formula & symmetry & system & theory & remark & result \\
\hline
Ba5SrPd4Cd4 & C2/m & - & PBEsol & doubtful: it relaxed to a cell whose proportions differ from the given one's by over 8% & volume per atom 30.2 Å^3/atom \\
Pt3AgCu2Al2 & Pmmm & neutral vacant aluminum site (VAl), 32-atom simulation cell, with respect to the elemental phases & r²SCAN & - & ΔE_f 2.08 eV \\
FePt2 & I4_1/amd & (001) surface, film 5.7 angstroms in thickness & PBEsol & - & net spin moment 1.33 μB/atom \\
LaScI2Br2 & Pm & - & SCAN+rVV10 & - & volume per atom 33.6 Å^3/atom \\
Sr5Ga9 & R-3m & potassium replacing strontium (KSr) (16-fold site), site fraction 1/10 & SOGGA & - & mean density of states in a window of roughly ±0.4 eV centred on E_F 0.421 states/eV per atom \\
Rb2HgO2 & I4/mmm & (110) surface, film 11.6 angstroms in thickness & LDA & - & valence band maximum below the vacuum level 4.18 eV \\
RhGe4 & P3_121 & aluminum replacing germanium (AlGe) (site 1 of 3), site fraction 1/24 & HSE06 & - & mean density of states in a window of roughly ±0.4 eV centred on E_F 0.196 states/eV per atom \\
ordered GeS0.5Te0.5 & Pmc2_1 & - & HSE06 & - & theoretical largest spacing between adjacent energy levels near the Fermi level 1.028 eV; theoretical highest occupied to lowest unoccupied eigenvalue gap 1.028 eV \\
ordered PbS0.5Se0.5 & Pmmm & - & r²SCAN & - & unit-cell edge length a 4.290 Å; lattice parameter b 6.097 Å; lattice constant c 12.88 Å \\
RuCo2Ag & P3m1 & - & SevenNet-0 (machine-learned potential) & - & lowest optical phonon frequency at Γ (imaginary shown as negative) 54.51 cm^-1 \\
half-Heusler GdPdBi & - & (110) surface, film 11.8 angstroms in thickness & r²SCAN & - & mean density of states in a window of roughly ±0.2 eV centred on E_F 0.132 states/eV per atom; spin polarization around the Fermi energy 40.14 %; highest spin magnetic moment among all atomic sites 7.093 Bohr magnetons \\
Na2AcBiSe4 & P2/m & neutral oxygen interstitial (O(i)), periodic cell with 32 atoms & HSE12s & - & theoretical largest spacing between adjacent energy levels near the Fermi level 1.987 eV; theoretical highest occupied to lowest unoccupied eigenvalue gap 1.987 eV \\
Ti3Pd5 & P4/mmm & Ge substituting for Ti (next to 10 Pd and 4 Ti), 1 in 12 & PET-MAD-S 1.6 (machine-learned potential) & - & substitutional energy 0.87 eV \\
Ta4CuGa & I422 & nickel replacing copper (NiCu), site fraction 1/4 & PET-OMat-S (machine-learned potential) & - & substitutional energy -0.78 eV \\
CdSn5Te6 & C2/m & - & SevenNet-l3i5 (machine-learned potential) & - & formation enthalpy -0.29 eV per atom \\
moly disilicide (MoSi2) & - & (001) thin film, approx. thickness 8 Å, Ge instead of the outermost Si & PBEsol & - & mean density of states in a window of roughly ±0.2 eV centred on E_F 0.578 states/eV per atom \\
SrCu2As2 & P4/nmm & (100) surface, film 4.2 angstroms in thickness & HSE06 & doubtful: it includes the strain energy of another functional's geometry & surface formation energy 0.73 J m⁻² \\
RuTlTeO6 & P312 & (11-20) surface, film 10.5 angstroms in thickness & HISS & - & net spin moment 0.00 μB/atom \\
V6Mo2Mn & C2/m & (010) surface, film 8.5 angstroms in thickness & HSE06 & - & theoretical electronic band gap 0.00 eV \\
CoCu8 & I4/mmm & (001) surface, film 3.6 angstroms in thickness & PBEsol & - & spin polarization around the Fermi energy -64.32 %; highest spin magnetic moment among all atomic sites 1.674 Bohr magnetons \\
M-type GdTaO4 & C2/c & Re substituting for Ta, 12.5% Re & PBEsol & - & total spin magnetic moment of the cell 58 Bohr magnetons; highest spin magnetic moment among all atomic sites 6.881 Bohr magnetons \\
KLi2LuSb2 & P-3m1 & (11-20) surface, film 9.2 angstroms in thickness & PBEsol & - & valence band maximum below the vacuum level 3.36 eV \\
SrIn2I4 & C2/m & (100) surface, film 12.2 angstroms in thickness & mBEEF & - & conduction band minimum below the vacuum level 3.28 eV \\
FrInO2 & I-42d & (110) surface, film 11.2 angstroms in thickness & r2SCAN+rVV10 & - & theoretical electronic band gap 1.73 eV \\